With WC, we obtain for hexagonal K-Sr-Bi compound KSrBi (space group P6_3/mmc) a formation energy per atom of -0.82 eV/atom.

With DFT (PBEsol), we obtain for a (11-20)-oriented film of La-Ag-Pb compound LaAgPb (≈7 Å thick, Ag → Cu substitution at the outermost Ag sites) an average nearest-neighbor distance ⟨d_NN⟩ of 2.904 angstrom, a distance between the outermost atomic planes of 5.192 angstrom and a first-neighbor distance from a substitutional site to the film's host atoms of 2.777 angstrom.

With r2SCAN meta-GGA, we obtain for the Zn_Ag defect in tetragonal NaAgIn2Te4 (sodium silver indium telluride) (space group I-4) (site fraction 1/4) a calculated max. energy gap near E_F of 0.836 eV and a calculated HOMO-LUMO energy gap ΔE_HL of 0.000 eV.

Calculations on the Ba_Ta defect in theta-tantalum mononitride (space group P-6m2) (site fraction 1/18) with r²SCAN+SOC (remark: doubtful: it includes the strain energy of another functional's geometry) yield a substitutional energy of 8.37 eV.

With EAM (force field), we obtain for the tetragonal Ta-W-Mo compound TaW5Mo4(110) surface (space group P4/mmm) (slab thickness = 6.7 Å) a surface energy of 2.34 J/m^2.

With HSE06 hybrid DFT, we obtain for FrK2Ag2AuBi2 (space group C2/m) a V/N of 35.2 Å³/atom.

With DFT (PBEsol), we obtain for a neutral Sn vacancy (next to 2 Ge, 1 Si and 1 Sn) in Sn3SiGe4 (space group Amm2) (32-atom cell, from the pure elements) (remark: doubtful: a label or description may not fit the structure that was computed) a ΔE_f of 1.56 eV.

Calculations on monoclinic Ag2MnCr2S6 (silver manganese chromium sulfide) (space group C2/m) with PBEsol+SOC yield a maximum atom-resolved spin moment of 3.033 μ_B and a maximum absolute site-resolved orbital moment m_orb of 0.025 μ_B.

With HSE06 hybrid DFT, we obtain for the orthorhombic Cd4ZnSTe4(100) surface (space group Imm2) (slab thickness = 4.4 Å) a calculated lowest direct bandgap of 2.425 eV.

Calculations on the Pt_Ta defect in 2H-tantalum(IV) selenide (site fraction 1/8) with DFT-LDA (remark: doubtful: it includes the strain energy of another functional's geometry) yield a substitutional energy of 1.65 eV.

Calculations on a neutral Hf interstitial in Hf4GaAsN2 (space group P-6m2) (32-atom cell, from the pure elements) with r2SCAN meta-GGA (remark: doubtful) yield a ΔE_f of 1.64 eV.

With r2SCAN meta-GGA, we obtain for orthorhombic Ag4Sc4Cd3InAl4 (space group Immm) a formation energy per atom of -0.25 eV/atom.